Simulation summary

When tetragonal InZn2AgTe4 (I-42m, No. 121) is calculated with an optimally tuned hybrid with spin-orbit coupling, the calculated E_gap is 1.5 eV. When CaAl12 (I4/mmm) is calculated with r²SCAN, the net magnetization is 0.0 μB/atom. When rhombohedral Ag7Ba2 (R-3m, No. 166) is calculated with r²SCAN, the ρ is 8.00 g/cm³, the energy above the convex hull of competing phases is 40 meV per atom, the energy of cohesion is 2.85 eV atom⁻¹ and the density of states at the Fermi level is 0.39 per eV per atom. When rhombohedral ordered Ba0.125Sr0.875ZrB2O6 (R-3, No. 148) is calculated with r2SCAN0, the volume is 12 Å³/atom.